- H interstitial in amorphous InGaZnO4 (cooling rate 270 K/ps), mean over samples, Fermi level at the conduction band minimum, against ½H2: HISS (remark: a learned potential made the glass; not checked against measurements) site-minimum formation energy, charge +1 -0.88 eV, defect formation energy at the lowest-energy site (q = -1, only the hydride counted for q = -1) 0.15 eV